Simulation summary

We ran the study of adsorption in HSE06 (starting from r²SCAN's structures) on cubic BiAuTe(100) in P213 and found that its E_ads of COOH (HSE06) is 0.02 eV, its E_ads of HCOO (HSE06) is -0.73 eV and its HSE06 adsorption energy difference (COOH minus HCOO) is 0.74 eV. We ran the study of adsorption in HSE06 (starting from r²SCAN's structures) on trigonal Sc3Hf6Ti3AsTe23(0001) in P3 and found that its E_ads of COOH (HSE06) is -0.68 eV. When L21 Au2CuAl(110) is calculated with the study of adsorption in HSE06 (starting from r²SCAN's structures), the E_ads of COOH (HSE06) is -0.57 eV, the E_ads of HCOO (HSE06) is -1.55 eV and the HSE06 adsorption energy difference (COOH minus HCOO) is 0.98 eV.